According to r2SCAN, the lanthanum mercury oxide La₃HgO₂ (space group C2/m) has a density ρ of 6.51 g/cm³, an energy relative to the most stable decomposition products of 42 meV/atom, an energy of cohesion of 5.20 eV/atom and a density of states at the Fermi level of 0.56 per eV per atom.